Calculated properties

DFT-r2SCAN run on Co5PdS8 (space group F-43m) finished: magnetic moment at the Pd site = -0.22 μB
DFT-r2SCAN run on Sn2NbTi5 (space group P-4m2) finished: magnetic moment at the Nb site = -0.16 μB, magnetic moment at the Sn site = -0.03 μB